{"compound": "monoclinic HfO2", "space_group": "P2_1/c", "system": "point defect S_O, on the O site with 3 Hf neighbours at a mean 2.08 Å, net spin 1 μB at charge +5 and 0 μB at charge +4", "method": "HSE06", "remark": "it has rearranged away from the named sites; one charge is never the lowest (negative U); the same atoms are lower as another defect; an unsure charge correction; such energies were too low in their lab check", "vertical emission energy for radiative electron capture at charge state +5 [eV]": 4.04}
{"compound": "Si", "system": "point defect Ta_Si, net spin 1 μB at charge 0 and 2 μB at charge -1", "method": "HISS", "remark": "such values missed their lab check", "vertical emission energy for radiative electron capture at charge state 0 [eV]": 0.36, "vertical optical transition energy for electron ionization at q = -1 [eV]": 0.43, "vertical emission energy for recombination of a valence band hole with the defect in charge state -1 [eV]": 0.99, "vertical hole photoionization energy of the defect in charge state 0 [eV]": 1.06}
{"compound": "gallium nitride GaN", "system": "Vac_Ga-Vac_N pair, net spin 1 μB at charge +3 and 2 μB at charge +2", "method": "DD-r2SCAN", "remark": "the spin is unsure; may be a broken-symmetry spin state; such values missed their lab check", "vertical emission energy for radiative electron capture at charge state +3 [eV]": 2.74, "vertical hole photoionization energy of the defect in charge state +3 [eV]": 0.95}
{"compound": "Ge", "system": "point defect Au_Ge, net spin 1 μB at charge 0 and 0 μB at charge -1", "method": "r2SCAN", "remark": "the spin is unsure; depends on the cell's size; such energies were too low in their lab check", "vertical emission energy for radiative electron capture at charge state 0 [eV]": 0.21, "vertical optical transition energy for electron ionization at q = -1 [eV]": 0.28, "vertical emission energy for recombination of a valence band hole with the defect in charge state -1 [eV]": 0.16, "vertical hole photoionization energy of the defect in charge state 0 [eV]": 0.24}